Simulation summary

V2N (P-31m), neutral V vacancy, removed V referred to the pure element | r2SCAN (remark: not checked against measurements) | E_f 2.73 eV
Co (cobalt metal) (P63/mmc), neutral point defect v(Co), ferromagnetic state | PBEsol on rescaled RPBE geometries (remark: not checked against measurements) | E_f 2.15 eV; vs experimental value: Co (fcc, Fm-3m): vacancy formation energy 1.25 eV (polycrystal, 833 to 1333 K, inferred from quenched-in internal friction, attribution to single vacancies uncertain, quenching)
NiSi (nickel monosilicide) (Pnma), neutral point defect v(Ni), reference state for the removed atom: pure Ni | RPBE on rescaled r2SCAN geometries (remark: not checked against measurements) | E_f 1.93 eV
W2C (tungsten hemicarbide) (P-31m), neutral point defect v(C), energetically preferred site on the C sublattice, atom removed to a reservoir of elemental carbon | RPBE on rescaled r2SCAN geometries (remark: not checked against measurements) | E_f 0.08 eV